In2GaAl3Sb6 [C222] by r²SCAN => enthalpy of formation -0.2 eV per atom